| compound | symmetry | case | theory | remark | result |
|---|---|---|---|---|---|
| amorphous In-Ga-O with In:Ga = 1:5 | - | O atom (bonded to 2 In and 1 Ga; 3.19 Å from the defect) at interstitial H (charge -1; as H on metal; nearest metals Ga at 1.6 Å, Ga at 2.1 Å, In at 2.9 Å, Ga at 3.0 Å and Ga at 3.0 Å) | r2SCAN | such values missed their lab check; a learned potential made the glass; usually not the lowest form at this charge | quadrupole coupling C_Q of ¹⁷O 4.73 MHz; field-gradient asymmetry η 0.40 |
| bare Ti(0001) | - | Hf atom (in Cl2Hf; bonded to 2 Cl, and to 5 Ti of the surface) of reacted HfCl4 (split into Cl2Hf (on Ti) and 2 × Cl (on Ti)), coverage 0.84 per nm² | RPBE ΔSCF on r2SCAN+rVV10 geometries | its lab check passed, but had no case like this; its calibration, in a metal, may not carry over; other products may be lower; less sure for a transition metal in a compound | core-level Hf 4f7/2 binding energy (from the Fermi level, calibrated to one measured line) 14.69 eV |
| Al3Ta | I4/mmm | complex formed by a vacant Al site and C at an interstitial site, vacancy on the 2b Al site, D022 structure | r2SCAN + defect scattering theory | not checked against measurements; only the initial slope, as a whole at.% may add far less; spin-orbit coupling would change it | residual resistivity in the dilute limit (averaged over directions) 37.5 μΩ cm per at.%; residual resistivity in the dilute limit (along a) 37.0 μΩ cm per at.%; residual resistivity in the dilute limit (along c) 38.6 μΩ cm per at.% |
| hexagonal 2H-MoSe2 (P63/mmc) with Mo sites 4.17% occupied by Ti (6.7×10²⁰ dopants/cm³) | - | bulk layered crystal, periodic array of neutral dopants, at the undoped r2SCAN+rVV10 lattice, no spin-orbit coupling | HSE06 on r2SCAN+rVV10 geometries | not checked against measurements; its carriers are neither clearly free nor bound | energy of the conduction valley at 0.25 of the way from K to H relative to the band edge (undoped host) 0.170 eV; change on doping in the energy of the conduction valley at 0.25 of the way from K to H relative to the band edge 0.002 eV; depth of the valence valley at K below the valence band edge (undoped host) 0.272 eV |
| fluorinated wurtzite ZnO (10-10) surface with an F coverage of 11.9 nm⁻² | - | ligand transfer F* + B(NMe2)3 → NMe2* + BF(NMe2)2, which hands NMe2 to a top Zn atom (originally bonded to 4 F and 1 O), 1.34 nm² cell | ωB97M-V//r2SCAN+rVV10 | not checked against measurements; the surface is metastable, as it has a lower form | reaction energy (from the separated reactants to the separated products, in the surface's lowest form found) -0.79 eV |
| alpha-quartz GeO2 | P3_121 | vacant O site, net spin 1 μB at charge +1 and 0 μB at charge 0, in a metastable form at charge 0 | HSE06 | one charge is never the lowest (negative U); such values missed their lab check | emission width at 0 K (hole capture at charge 0) 0.52 eV |
| SiH2Cl2* dissociation into SiH2Cl* and Cl* on Si-terminated Mo3Si(110) with 17.7 preadsorbed Mo atoms per nm² | - | 1.35 nm² cell | optB88-vdW//rev-vdW-DF2 | the same calculation in rev-vdW-DF2 missed its lab check on clean surfaces' barriers; a reactant or product has no intact minimum; it binds differently on the clean surface; further bonds break past the saddle | energy of the transition state less that on the clean surface, both relative to the gas -0.10 eV |
| pristine (111) facet of Al | - | ordered monolayer of the thiol C6HF5S (R-SH → RS* + ½ H2, R = pentafluorophenyl), 4.15 molecules per nm², 2 per cell | BEEF-vdW on rev-vdW-DF2 geometries | this kind of calculation missed its lab check; such changes were mostly too negative; a thicker slab binds a little more weakly | change in work function on coating 1.20 eV |